Calculations on rhombohedral nickel platinum oxide NiPtO3 in R-3 with DFT (PBEsol) (remark: not the ground state) yield an effective mass of electrons of 2.58 m_0. Calculations on RbAgF2 in R-3m with MVS yield an effective mass of electrons of 1.07 m_0. With r2SCAN+D3(BJ), we obtain for triclinic NbS2F2 in P-1 an effective mass of electrons of 2.19 m_0. With DFT (LDA), we obtain for tetragonal rubidium osmium oxide Rb2OsO4 in I-42m an effective mass of electrons of 2.54 m_0. Calculations on hexagonal ordered Cs2K0.5Na0.5As in P-6m2 with MS1 yield an effective mass of electrons of 0.20 m_0. With r2SCAN+D3(BJ), we obtain for a two-dimensional (2D) nanosheet of monoclinic zirconium tin sulfide ZrSn4S10 in C2/m (thickness of 2 layers) (remark: doubtful) an effective mass of electrons of 1.04 m_0. Calculations on orthorhombic ordered Na0.25Li0.75S in C222 with vdW-DF3-opt1 yield an effective mass of electrons of 0.73 m_0. Calculations on In3Ga3P2SbAs3 in P1 with DFT (r2SCAN) yield an effective mass of electrons of 0.04 m_0. With DFT (r2SCAN), we obtain for orthorhombic SnTiPbBaO6 in Pmmm an effective mass of electrons of 0.39 m_0. Calculations on HfMnO4 in P2/c with DFT (r2SCAN) (remark: not the ground state) yield an effective mass of electrons of 1.19 m_0. Calculations on MgPb3S3Se in Cm with DFT (PBEsol) yield an effective mass of electrons of 0.23 m_0. Calculations on monoclinic ordered PdGeS2Te0.5Se0.5 in Cm with rev-vdW-DF2 (remark: doubtful: two programs disagree under rev-vdW-DF2) yield an effective mass of electrons of 0.33 m_0.